Calculated properties

substitutional Al on the Ga site at the 180° domain wall lying in the (21-30) plane of wurtzite GaN, kinked IDB*, kink spacing 2½ cells, migrating by kink motion, charge state 0, one defect per 87 Å² of wall by LDA on r2SCAN+rVV10 geometries (remark: not checked against measurements) => domain-wall binding energy of the defect (positive = bound) 0.060 eV, absolute domain-to-domain energy difference of the defect 0.000 eV
yttrium replacing hafnium paired with a vacancy of oxygen at the 180-degree domain wall on (010) in polar orthorhombic (Pca21) Hf0.5Zr0.5O2, one defect pair of net charge +1 per 53 Å² of wall, located at (0, 0, 0) and (-0.25, -0.25, 0.25) of the non-polar parent cell, 3-coordinate oxygen site, cation species alternating plane by plane along c, tetragonal pattern conserved, polar layers in registry by HSE06 on r2SCAN+rVV10 geometries (remark: not checked against measurements; the wall slides freely from some places; uncorrected for its images' field, which can attract the wall) => domain-wall binding energy of the defect (positive = bound) 1.067 eV
substitutional Zr on the Ti site at the 180° domain wall lying in the (100) plane of tetragonal PbTiO3, strained to match SrTiO3 in a and b, defect carrying charge 0 at (0.5, 0.5, 0.5) in units of the non-polar parent's lattice vectors, sheet density of one defect per 65 Å² of wall by r2SCAN on r2SCAN+rVV10 geometries (remark: not checked against measurements) => domain-wall binding energy of the defect (positive = bound) 0.078 eV, absolute domain-to-domain energy difference of the defect 0.001 eV
Sc substituting for Al paired with O substituting for N at the 180° domain wall on (11-20) in wurtzite AlN, IDB in the armchair configuration, complex in the +1 charge state occupying (0.333, 0.667, 0) and (-0.333, 0.333, 0) of the nonpolar parent structure, one every 107 Å² of wall by r2SCAN on r2SCAN+rVV10 geometries (remark: not checked against measurements; uncorrected for its images' field, which can attract the wall) => domain-wall binding energy of the defect (positive = bound) 0.143 eV, absolute domain-to-domain energy difference of the defect 0.000 eV
gadolinium substituted on the hafnium site at the 180° domain wall on (110) in ferroelectric Pca2_1 Hf0.5Zr0.5O2, with the tetragonal pattern reversed and the polar layers in register, cations ordered in planes that alternate along c, charge -1, defect at (0.5, 0.5, 0) of the non-polar parent's cell, one defect per 74 Å² of wall by LDA on r2SCAN+rVV10 geometries (remark: not checked against measurements; uncorrected for its images' field, which can attract the wall) => domain-wall binding energy of the defect (positive = bound) 0.162 eV, absolute domain-to-domain energy difference of the defect 0.000 eV
aluminum replacing zirconium paired with a vacancy of oxygen at the 180-degree domain wall on (010) in polar orthorhombic (Pca21) ZrO2, Pbca-like wall with tetragonal mode reversed and polar layers in registry, q = +1, defect pair at (0, 0, 0) and (0.25, -0.25, 0.25) in the nonpolar parent cell, 3-fold coordinated O site, one pair per 54 Å² of wall by r2SCAN+rVV10 (remark: not checked against measurements; uncorrected for its images' field, which can attract the wall) => domain-wall binding energy of the defect (positive = bound) -0.004 eV, absolute domain-to-domain energy difference of the defect 0.000 eV
vacant N site at the (21-30)-oriented 180° domain wall in w-AlN, kinked IDB*, kink spacing 2½ cells, migrating by kink motion, charge state +3, one defect per 82 Å² of wall by r2SCAN on r2SCAN+rVV10 geometries (remark: not checked against measurements; one structure has almost no gap; uncorrected for its images' field, which can attract the wall) => domain-wall binding energy of the defect (positive = bound) 0.506 eV, absolute domain-to-domain energy difference of the defect 0.000 eV
a vacancy of O at the 180° domain wall on (10-10) in wurtzite ZnO, the zigzag inversion boundary IDB*, charge +2, one defect per 101 Å² of wall by r2SCAN+rVV10 (remark: not checked against measurements; uncorrected for its images' field, which can attract the wall) => domain-wall binding energy of the defect (positive = bound) 0.277 eV, absolute domain-to-domain energy difference of the defect 0.000 eV